Simulation summary

rock-salt dysprosium arsenide | DFT-PBEsol | rigidity modulus: 56 GPa | Young's modulus: 138 GPa
Pd2I3Br (space group P-1) | DFT-r2SCAN | rigidity modulus: 8 GPa | Young's modulus: 19 GPa